Simulation summary

Calculations on CsGaPH in P3m1 with SOGGA11-X yield a calculated electronic band gap of 3.8 eV. Calculations on monoclinic CsHF in C2/m, No. 12 (under 4.5 GPa pressure) with DFT (r2SCAN) yield a static k value of 5. With hybrid DFT (HSE06), we obtain for tetragonal NaAgCdGeSe4 in I-4, No. 82 (+1% strain along [100], no Poisson relaxation) (remark: without LO-TO splitting) a highest phonon wavenumber at q = 0 (without LO–TO splitting) of 277 cm^-1. With MS-B86bl, we obtain for orthorhombic La2CdSi in Pmmm, No. 47 a mean atomic volume of 27 Å3/atom.